* wet-chemical oxidation of silicon by an aqueous HF/H2O2 mixture as modeled at the Si-Si bond of the Si(OH)3-SiH3 cluster, multi-step oxidation pathway, 3 extra explicit waters, 1 mol L⁻¹ pre-associated etchant: ωB97M-V/SMD//B3LYP-D4 (remark: this method missed its lab check) gas-phase electronic contribution to the activation free energy at 25 °C 7.5 kJ/mol, continuum solvation contribution to the Gibbs energy of activation at 25 °C 34.1 kJ/mol, zero-point energy contribution to the Gibbs free energy of activation at 25 °C 3.1 kJ/mol, thermal enthalpy contribution to the Gibbs free energy of activation at 25 °C -2.4 kJ/mol, −TΔS‡ at 25 °C 56.3 kJ/mol
* wurtzite AlN with 12.5% Be and 12.5% Zr on the cation sublattice, cell and ions relaxed to zero stress, single Al36Be6Zr6N48 SQS cell: r2SCAN+rVV10 density 3.654 g/cm3, effective frequency of polar phonons polarised perpendicular to c 602 1/cm, effective polar phonon frequency along the c axis 375 1/cm
* the gas-phase reaction TiH(NEt2)3 → Ti(NEt2)2 + HNEt2: PBE0-D3(BJ) (remark: not checked against measurements) heat of reaction at 298 K (ΔH, negative if exothermic) 227.9 kJ/mol, reaction entropy change at 298 K, 1 bar 203 J/(mol K)
* amorphous Ga-Zn oxide (Ga:Zn = 1:1), O atom (bonded to 1 Ga and 2 Zn; 2.57 Å from the defect) at an O vacancy (charge 0; the missing O was bonded to 2 Ga and 2 Zn; nearest metals Ga at 1.4 Å, Ga at 1.6 Å, Zn at 2.3 Å, Zn at 2.8 Å and Zn at 2.9 Å): LAK on r2SCAN geometries (remark: such values missed their lab check; a learned potential made the glass) C_Q (e²qQ/h) of ¹⁷O 5.08 MHz